Calculated properties

Formula & Case & Method & Remark & Thermodynamic threshold energy at 0 K [eV] \\
\hline
the gas-phase dissociative electron attachment e⁻ + SnF(hmds) → SnF + hmds⁻ & hmds: bis(trimethylsilyl)amido & B2GP-PLYP-D3(BJ)//ωB97X-D3(BJ) & not checked against measurements & 1.14 \\
gas-phase dissociative ionization e⁻ + MoCp(NO) → Mo(NO) + Cp⁺ + 2 e⁻ & - & CCSD(T)//ωB97X-D3(BJ) & not checked against measurements; some of this molecule's thresholds have a large triples correction; a ground state's spin is unsure & 12.20 \\
gas-phase dissociative electron attachment e⁻ + YPhCl2 → YCl2 + Ph⁻ & - & CCSD(T)//ωB97X-D3(BJ) & not checked against measurements & 2.40 \\
gas-phase dissociative ionization e⁻ + MgCp(CF3) → MgCp + CF3⁺ + 2 e⁻ & - & ωB97M-V//ωB97X-D3(BJ) & not checked against measurements & 12.05 \\
the gas-phase dissociative electron attachment e⁻ + Hf(vinyl)(NMe2)3 → Hf(vinyl)(NMe2)2 + NMe2⁻ & - & ωB97M-V//ωB97X-D3(BJ) & not checked against measurements & 3.74 \\
the gas-phase dissociative ionization e⁻ + NbF2Cl3 → NbFCl3 + F⁺ + 2 e⁻ & - & CCSD(T)//ωB97X-D3(BJ) & not checked against measurements; some of this molecule's thresholds have a large triples correction & 22.11 \\
gas-phase ion-pair formation e⁻ + Ta(CH2SiMe3)Cl4 → Ta(CH2SiMe3)Cl3⁺ + Cl⁻ + e⁻ & - & PBE0-D3(BJ)//ωB97X-D3(BJ) & not checked against measurements & 6.75 \\
gas-phase dissociative electron attachment e⁻ + PCl2(hmds) → PCl(hmds) + Cl⁻ & hmds: bis(trimethylsilyl)amido & r2SCAN-D4//ωB97X-D3(BJ) & not checked against measurements & -0.26 \\
gas-phase ion-pair formation e⁻ + NbPhF4 → NbPhF3⁺ + F⁻ + e⁻ & - & ωB97M-V//ωB97X-D3(BJ) & not checked against measurements & 9.14 \\
gas-phase dissociative ionization e⁻ + Zn(NMe2) → Zn + NMe2⁺ (rearranged) + 2 e⁻ & - & CCSD(T)//ωB97X-D3(BJ) & not checked against measurements & 6.26 \\
reaction BH$_2$(NiPr$_2$)(g) + e⁻ → BH$_2$(g) + NiPr$_2$⁻(g) & - & r2SCAN-D4//ωB97X-D3(BJ) & not checked against measurements & 4.57 \\
the gas-phase ion-pair formation e⁻ + Sn(NMe2)2 → Sn(NMe2)⁻ + NMe2⁺ (rearranged) + e⁻ & - & ωB97M-V//ωB97X-D3(BJ) & not checked against measurements & 7.65 \\
gas-phase dipolar dissociation ZrCl$_3$(NSi$_2$H$_6$) + e⁻ → ZrCl$_3$⁻ + NSi$_2$H$_6$⁺ (rearranged) + e⁻ & - & CCSD(T)//ωB97X-D3(BJ) & not checked against measurements; a ground state's spin is unsure & 9.06 \\
the gas-phase ion-pair formation e⁻ + BCl2(acac) → BCl(acac)⁺ + Cl⁻ + e⁻ & acac: acetylacetonato & CCSD(T)//ωB97X-D3(BJ) & not checked against measurements & 6.00 \\
gas-phase dissociative ionization e⁻ + GeMe3(NMe2) → GeMe3 + NMe2⁺ (rearranged) + 2 e⁻ & - & B2GP-PLYP-D3(BJ)//ωB97X-D3(BJ) & not checked against measurements & 9.02 \\
gas-phase dissociative electron attachment e⁻ + Zr(NHtBu)(OMe)3 → Zr(NHtBu)(OMe)2 + OCH3⁻ & - & PBE0-D3(BJ)//ωB97X-D3(BJ) & not checked against measurements & 3.28 \\